* platinum ditelluride (P63mc, no. 186): SCAN (remark: doubtful: it includes the strain energy of another functional's geometry) energy relative to the octahedral (1T) structure 10.59 meV/atom